At the rev-vdW-DF2 level, the surface reaction CHCHCHCHCHC(a) → CHCHCHC(a) + C₂H₂(a) over Al-terminated TiAl(110) (γ phase) (remark: this method missed its lab check) shows an activation energy from the adsorbed reactant of 0.95 eV. According to r²SCAN+rVV10//rev-vdW-DF2, the surface reaction SiF₂I₂* → SiFI₂* + F* on the Si-terminated IrSi(011) surface (axes b < a < c) (remark: the same calculation in rev-vdW-DF2 missed its lab check; only an estimate, as no saddle converged) has an activation energy from the adsorbed reactant of 0.62 eV and an ETS relative to the gas-phase reactant of -0.09 eV. At the rev-vdW-DF2 level, COH* → OH* + C* on Ru(101̄1) (remark: this method missed its lab check) shows an activation energy from the adsorbed reactant of 1.01 eV. According to r²SCAN+rVV10//rev-vdW-DF2, NHNH(a) → 2 NH(a) over the Hf/N-terminated HfN(100) facet (remark: the same calculation in rev-vdW-DF2 missed its lab check; the program warned about an electronic state) has an activation energy from the adsorbed reactant of 1.07 eV and an ETS relative to the gas-phase reactant of -2.42 eV. At the rev-vdW-DF2 level, the reaction CuO(hfac)* → Cu(hfac)* + O* on Cu(111) (hfac: hexafluoroacetylacetonate) (remark: this method missed its lab check) shows an activation energy from the adsorbed reactant of 0.40 eV. At the r²SCAN+rVV10//rev-vdW-DF2 level, H loss from AlH(N(CH₃)₂)* to form Al(N(CH₃)₂)* + H* on NiAl(110) (Al/Ni-terminated) (remark: the same calculation in rev-vdW-DF2 missed its lab check) shows an activation energy from the adsorbed reactant of 0.21 eV. According to r²SCAN+rVV10//rev-vdW-DF2, the dissociation of adsorbed CH₂CH(O)CHCH into adsorbed CH₂CH(O)CHC and H on Ir(111) (remark: the same calculation in rev-vdW-DF2 missed its lab check) has an activation energy from the adsorbed reactant of 0.11 eV. At the r²SCAN+rVV10//rev-vdW-DF2 level, the reaction Zn(hfac)* → Zn* + hfac* on Rh(111) (hfac: hexafluoroacetylacetonate) (remark: the same calculation in rev-vdW-DF2 missed its lab check; the slab's lower magnetic state isn't used) shows an activation energy from the adsorbed reactant of 0.41 eV. At the r²SCAN+rVV10//rev-vdW-DF2 level, the dissociation of adsorbed CH₃NHCH₂CH₂ into adsorbed CH₃NHCH₂CH and H on Ni(111) (remark: the same calculation in rev-vdW-DF2 missed its lab check) shows an activation energy from the adsorbed reactant of 0.45 eV. According to optB88-vdW//rev-vdW-DF2, the splitting of surface-bound Mo(NH)(CO)₂ into surface-bound MoN(CO)₂ and one hydrogen adatom on the (001) face of beta-Mo₂N terminated by molybdenum and nitrogen (remark: the same calculation in rev-vdW-DF2 missed its lab check) has an activation energy from the adsorbed reactant of 1.01 eV. According to optB88-vdW//rev-vdW-DF2, SiHOC(CH₃)(CHC(CH₃)(O))* → acac* + SiH* on the Ru/Si-terminated (110) surface of CsCl-type RuSi (acac: acetylacetonate) (remark: the same calculation in rev-vdW-DF2 missed its lab check; close to its periodic image, so may depend on the cell's size) has an activation energy from the adsorbed reactant of 0.81 eV. At the rev-vdW-DF2 level, the reaction chd* → cyclo[CH2CHCHCHCHCH]* + H* on Si-terminated hexagonal MoSi2(10-11) (chd: 1,3-cyclohexadiene) (remark: this method missed its lab check) shows an activation energy from the adsorbed reactant of 1.14 eV and an ETS relative to the gas-phase reactant of -0.33 eV. According to rev-vdW-DF2, splitting of chemisorbed SiCl₂F₂ into adsorbed SiClF₂ and a chlorine adatom on Si-terminated CoSi₂(111) (remark: this method missed its lab check) has an activation energy from the adsorbed reactant of 1.05 eV and an ETS relative to the gas-phase reactant of 0.73 eV. At the rev-vdW-DF2 level, breakdown of Ti(NH₃)F₄ already adsorbed on N/Ti-terminated TiN(100) into TiF₄* and NH₃* (remark: this method missed its lab check) shows an activation energy from the adsorbed reactant of 1.21 eV. According to r²SCAN+rVV10//rev-vdW-DF2, N₂H₄* → 2 NH₂* on F-precovered Mo(110) (7.1 F/nm²) (slab area 1.12 × 10⁻¹⁴ cm² per cell) (remark: the same calculation in rev-vdW-DF2 missed its lab check on clean surfaces' barriers; the layer rearranges into a higher form than its reference, and a lower one may exist) has an activation energy from the adsorbed reactant of 0.59 eV, a reverse reaction barrier with respect to separately adsorbed products of 2.88 eV and a ΔΔE_TS (covered − clean, each vs. gas phase) of 0.01 eV. At the rev-vdW-DF2 level, the dissociation of adsorbed SiI₃ into adsorbed SiI₂ and I on the Ni/Si-terminated NiSi(111) surface (remark: this method missed its lab check) shows an activation energy from the adsorbed reactant of 0.04 eV. According to r²SCAN+rVV10//rev-vdW-DF2, the dissociation of adsorbed CH₂CN into adsorbed CH₂ and CN on the Si-terminated NiSi₂(111) surface (remark: the same calculation in rev-vdW-DF2 missed its lab check) has an activation energy from the adsorbed reactant of 1.74 eV. At the r²SCAN+rVV10//rev-vdW-DF2 level, the reaction Al(N(CH3)2)2Cl* → Al(N(CH3)2)2* + Cl* on Al/Sc-terminated Al3Sc(111) (remark: the same calculation in rev-vdW-DF2 missed its lab check) shows an activation energy from the adsorbed reactant of 0.56 eV and an ETS relative to the gas-phase reactant of -1.68 eV. According to optB88-vdW//rev-vdW-DF2, the reaction CH3CH* → CH3C* + H* on Al-terminated θ-CuAl2(001) (remark: the same calculation in rev-vdW-DF2 missed its lab check; the surface itself rearranges) has an activation energy from the adsorbed reactant of 1.34 eV. According to optB88-vdW//rev-vdW-DF2, the reaction SiF4* → SiF3* + F* on Si-terminated NbSi2(10-12) (remark: the same calculation in rev-vdW-DF2 missed its lab check) has an activation energy from the adsorbed reactant of 0.65 eV and an ETS relative to the gas-phase reactant of 0.35 eV. At the r²SCAN+rVV10//rev-vdW-DF2 level, the dissociation of Ta(NH₃)I₃* into Ta(NH₂)I₃* and H* on N-terminated ε-TaN(101̄1) (remark: the same calculation in rev-vdW-DF2 missed its lab check; further bonds break past the saddle) shows an activation energy from the adsorbed reactant of 0.66 eV. According to optB88-vdW//rev-vdW-DF2, the reaction Al(CH3)Cl* → Al(CH3)* + Cl* on W(110) (remark: the same calculation in rev-vdW-DF2 missed its lab check; a bond is so stretched that an adsorbate may be little more than its pieces) has an activation energy from the adsorbed reactant of 0.01 eV. At the rev-vdW-DF2 level, the reaction Ti(CH3)Cl* → Ti(CH3)* + Cl* on Al-terminated Al3Ti(110) (remark: this method missed its lab check; the program warned about an electronic state) shows an activation energy from the adsorbed reactant of 1.12 eV. According to r²SCAN+rVV10//rev-vdW-DF2, the dissociation of adsorbed CH₃NC into adsorbed CH₂NC and H on the Al/Ir-terminated IrAl(110) surface (remark: the same calculation in rev-vdW-DF2 missed its lab check) has an activation energy from the adsorbed reactant of 1.24 eV. At the r²SCAN+rVV10//rev-vdW-DF2 level, the reaction CH3NCH* → CH3N* + CH* on Si-terminated C54-TiSi2(111) (remark: the same calculation in rev-vdW-DF2 missed its lab check; the surface itself rearranges) shows an activation energy from the adsorbed reactant of 0.93 eV. At the r²SCAN+rVV10//rev-vdW-DF2 level, OH* → H* + O* on Co/Si-terminated CoSi(100) (remark: the same calculation in rev-vdW-DF2 missed its lab check; the energy of spin polarization is rev-vdW-DF2's; the slab's lower magnetic state isn't used) shows an activation energy from the adsorbed reactant of 1.23 eV. According to rev-vdW-DF2, splitting of chemisorbed SiF₄ into adsorbed SiF₃ and a fluorine adatom on Si-terminated TaSi₂(101̄2) (remark: this method missed its lab check) has an activation energy from the adsorbed reactant of 0.65 eV and an ETS relative to the gas-phase reactant of 0.42 eV. According to r²SCAN+rVV10//rev-vdW-DF2, SiHCl₃* -> SiCl₃* + H* on δ-Ni₂Si(100) with Ni termination, in the b < a < c setting (remark: the same calculation in rev-vdW-DF2 missed its lab check; it probably has a faster way to split) has an activation energy from the adsorbed reactant of 0.06 eV and an ETS relative to the gas-phase reactant of -1.75 eV.